## MgZnAl₄O₈ [I4̄m2], Ge substituting for Al, 1/8 substitution
DFT (PBE) results
remark: doubtful
total spin magnetic moment of the cell: 0.000 μB
highest spin magnetic moment among all atomic sites: 0.000 μB

## Ge3SiO8 [C2], neutral Ge vacancy (site 2 of 2), 24-atom cell
DFT (PBEsol) results
total spin magnetic moment of the cell: 4 μB
highest spin magnetic moment among all atomic sites: 0.789 μB

## Ga₃Al₂P₅ [Cm], neutral P vacancy (site 2 of 5), 30 atoms per supercell
r2SCAN meta-GGA results
remark: doubtful
total spin magnetic moment of the cell: 1 μB

## Suzuki phase Li₆MgF₈, neutral F vacancy (6-fold site), 30 atoms per supercell
DFT (PBEsol) results
total spin magnetic moment of the cell: 1 μB
highest spin magnetic moment among all atomic sites: 0.017 μB

## Ga₃PO₇ [R3m], neutral Ga vacancy, 33 atoms per supercell
PBE+D3(BJ) results
total spin magnetic moment of the cell: 3 μB
highest spin magnetic moment among all atomic sites: 0.780 μB

## KNiPS4 [P42/mnm], neutral K vacancy, 28-atom cell
DFT (PBEsol) results
total spin magnetic moment of the cell: 1 μB
highest spin magnetic moment among all atomic sites: 0.176 μB

## Pb₂ZrTiO₆ [Amm2], N substituting for O (next to 2 Zr), dopant: N, 8.33%
r2SCAN meta-GGA results
total spin magnetic moment of the cell: 1 μB
highest spin magnetic moment among all atomic sites: 0.524 μB

## dolomite-type CaB₂SnO₆, Sb substituting for Sn, 1/4 substitution
optB88-vdW results
total spin magnetic moment of the cell: 1 μB
highest spin magnetic moment among all atomic sites: 0.249 μB